DFT results

| formula | case | method | remark | C 1s BE (vs. E_vac of the adsorbate-free surface, one-point calibration to experiment) [eV] |
|---|---|---|---|---|
| a-SiO2 (4.1 OH/nm²) | C atom (in C12H31MoN4; bonded to 3 H and N; one of 4 alike) of reacted Mo(NtBu)2(NMe2)2 (turned into C12H31MoN4 (with H from the slab, on O)), coverage = 0.34/nm2 | r2SCAN ΔSCF on r2SCAN+rVV10 geometries | its lab check passed, but had no case like this; one small patch, and a learned potential made the glass; the surface is metastable, as it has a lower form; other products may be lower | 290.72 |